Computed values

Formula & Case & Functional & Remark & Q$_{Bader}$(O) [e] \\
\hline
O-for-N substitution in a monoclinic ZrO$_{2}$(010) stack with TiN(001) electrodes on both sides & electrode plane in contact with the oxide, interface 1, first shell of 5 Ti, defect coverage 9.2×10¹³ cm⁻² & DFT (PBEsol) & one site in one model & -1.34 \\
O_N in an amorphous-Ta$_{2}$O$_{5}$ stack between TiN(001) electrodes carrying 5.2×10¹⁴ additional O per cm² & in the electrode, 4.3 Å from interface 1, coordinated by 6 Ti, 8.6×10¹³ cm⁻² & DFT (PBEsol) & one site in one model & -1.41 \\